Calculated properties

Within r2SCAN+rVV10, the (10-10) surface of Pb3Bi2Te6 (space group P3112, No. 151) is found to have a surface energy of 0.38 J m-2.

The (10-1) surface of Cs2LuGaO4 (space group P1, No. 1) was studied in r²SCAN (remark: perhaps lowered by a distortion), where its surface energy equals 0.74 J m-2.